First-principles data

[HISS] PdBr2 (Pa-3): electronic DOS in a window of about ±0.4 eV centered on the Fermi energy = 0.496 states/eV per atom
[HSE06] Sc3SnO2 (P6_3/mmc), sheared by +2.25% between the [0001] and [1-100] axes: electronic DOS in a window of about ±0.4 eV centered on the Fermi energy = 0.362 states/eV per atom, strain energy = 1.893 meV atom⁻¹, shear stress = 1.889 GPa
[PBEsol] W4Pd5Pt3 (C2): electronic DOS in a window of about ±0.4 eV centered on the Fermi energy = 0.533 states/eV per atom
[SCAN+rVV10] Mn2IrCo2PdAl2 (Imma): electronic DOS in a window of about ±0.4 eV centered on the Fermi energy = 0.414 states/eV per atom, spin polarization near the Fermi level = 23.31 %, max. atomic spin moment ms = 3.490 Bohr magnetons
[r²SCAN] Sc3TiC2 (P6_3/mmc), under 6 GPa pressure: electronic DOS in a window of about ±0.4 eV centered on the Fermi energy = 0.532 states/eV per atom, spin polarization near the Fermi level = -13.32 %, max. atomic spin moment ms = 1.666 Bohr magnetons
[PBEsol] La2RhIn8 (P4/mmm), sheared by +1.5% between the [001] and [110] axes: electronic DOS in a window of about ±0.4 eV centered on the Fermi energy = 0.416 states/eV per atom, strain energy = 0.666 meV atom⁻¹, shear stress = 0.584 GPa
[PBEsol] Nb3CrC2N2 (P3m1), ferromagnetic (0001) planes stacked antiferromagnetically: electronic DOS in a window of about ±0.4 eV centered on the Fermi energy = 0.507 states/eV per atom, max. atomic spin moment ms = 1.575 Bohr magnetons, ΔE vs. ferromagnetic start = 5.94 meV per Cr atom
[PBEsol] Mg3HfTi2Cu6 (Cmmm): electronic DOS in a window of about ±0.4 eV centered on the Fermi energy = 0.666 states/eV per atom, spin polarization near the Fermi level = 8.27 %, max. atomic spin moment ms = 0.333 Bohr magnetons
[PBEsol] Ir2Tl5 (C2/c): electronic DOS in a window of about ±0.4 eV centered on the Fermi energy = 0.509 states/eV per atom, modulus of rigidity (Hill average) = 20.80 GPa, aggregate Young's modulus Y (VRH) = 57.01 GPa, isotropic Poisson ratio (VRH) = 0.370, aggregate compressional wave velocity VP = 2.628 km/s, vt (polycrystal) = 1.193 km/s
[r²SCAN] NaAgBaCrV2O8 (P3m1): electronic DOS in a window of about ±0.4 eV centered on the Fermi energy = 0.314 states/eV per atom, spin polarization near the Fermi level = 75.90 %, max. atomic spin moment ms = 3.139 Bohr magnetons
[PBEsol] InB6N4As3 (Imm2), on the lattice of InB6N4P3: electronic DOS in a window of about ±0.4 eV centered on the Fermi energy = 0.105 states/eV per atom
[r²SCAN] Mn2AlSi (I4/mmm), ferromagnetic (001) planes stacked antiferromagnetically: electronic DOS in a window of about ±0.4 eV centered on the Fermi energy = 0.439 states/eV per atom, max. atomic spin moment ms = 3.013 Bohr magnetons, energy difference ΔE with respect to the ferromagnetically initialised state = -60.52 meV per Mn atom